{"compound": "Hg2Zn2Se3Te", "space_group": "P-4m2", "system": "neutral H interstitial, 32-atom cell, from the pure elements", "method": "HSE06", "remark": "doubtful: it includes the strain energy of another functional's geometry", "defect formation energy [eV]": 1.8}
{"compound": "ZrHf₃S₆Se₂", "space_group": "#6", "system": "neutral S interstitial (Sᵢ), 24-atom supercell, referenced to the pure elements", "method": "rVV10", "defect formation energy [eV]": 1.1}
{"compound": "Ag₂CuAl intermetallic", "space_group": "#10", "system": "neutral Al monovacancy (VAl), 32-atom supercell, referenced to the pure elements", "method": "HSE06", "remark": "doubtful: it includes the strain energy of another functional's geometry", "defect formation energy [eV]": 1.2}
{"compound": "zirconium copper carbide Zr₄CuC₂", "space_group": "#63", "system": "neutral Cu-on-Zr antisite (CuZr) (next to 3 C), 28-atom supercell, referenced to the pure elements", "method": "PBEsol", "defect formation energy [eV]": 2.7}
{"compound": "NaAgGa2S4", "space_group": "I-4", "system": "neutral Ga vacancy (site 2 of 2), 32-atom cell, from the pure elements", "method": "WC", "remark": "doubtful: it includes the strain energy of another functional's geometry", "defect formation energy [eV]": 4.6}
{"compound": "Cd4HgTe5", "space_group": "I-4m2", "system": "neutral Cd vacancy (site 2 of 2), 30-atom cell, from the pure elements", "method": "PET-OMAD-S+D3(BJ) (machine-learned potential)", "defect formation energy [eV]": 2.0}
{"compound": "CdMgSSe", "space_group": "#8", "system": "neutral Se monovacancy (VSe) (next to 3 Cd and 1 Mg), 36-atom supercell, referenced to the pure elements", "method": "HSE06", "remark": "doubtful: it includes the strain energy of another functional's geometry", "defect formation energy [eV]": 3.1}
{"compound": "lanthanum cobalt gallium sulfide La₃CoGaS₇", "space_group": "#173", "system": "neutral S monovacancy (VS) (site 3 of 3), 24-atom supercell, referenced to the pure elements", "method": "r2SCAN", "defect formation energy [eV]": 3.0}
{"compound": "Ca₂Pt₄GaSn₃ intermetallic", "space_group": "#115", "system": "neutral Ca interstitial (Caᵢ), 30-atom supercell, referenced to the pure elements", "method": "r2SCAN", "defect formation energy [eV]": 1.3}
{"compound": "niobium ruthenium boride Nb₃Ru₅B₂", "space_group": "#127", "system": "neutral Nb-on-Ru antisite (NbRu) (4-fold site), 40-atom supercell, referenced to the pure elements", "method": "r2SCAN", "defect formation energy [eV]": 2.0}
{"compound": "Nb6MoSn", "space_group": "Pm-3", "system": "neutral Nb vacancy, 32-atom cell, from the pure elements", "method": "BEEF-vdW", "remark": "doubtful: it includes the strain energy of another functional's geometry", "defect formation energy [eV]": 3.1}
{"compound": "iron cobalt germanide Fe₄CoGe₂", "space_group": "#166", "system": "neutral Ge-on-Fe antisite (GeFe) (next to 1 Co, 9 Fe and 4 Ge), 28-atom supercell, referenced to the pure elements", "method": "MACE-MPA-0 (machine-learned potential)", "defect formation energy [eV]": 0.7}